{"formula": "P4O6", "sg": "No. 11", "case": "gap: G0W0", "xc": "G₀W₀@r2SCAN", "minimum vertical gap from one-shot GW before the excitonic correction [eV]": 6.40}
{"formula": "PtGa6Si2O9", "sg": "Fm-3m", "case": "gap: G0W0", "xc": "G₀W₀@r2SCAN", "minimum vertical gap from one-shot GW before the excitonic correction [eV]": 3.49}
{"formula": "Cs3PO2S2", "sg": "Pnma", "case": "gap: G0W0", "xc": "G₀W₀@r2SCAN", "minimum vertical gap from one-shot GW before the excitonic correction [eV]": 5.83}